Computed values

bond cleavage in NH₃* yielding NH₂* and H* on the (0001) facet of Ru after preadsorption of 1.3 C5H4Et per nm², 1.59 nm² surface supercell; RPBE//rev-vdW-DF2 (remark: the clean surface's cell may differ in width); ETS(covered) − ETS(clean), both relative to the gas phase 0.27 eV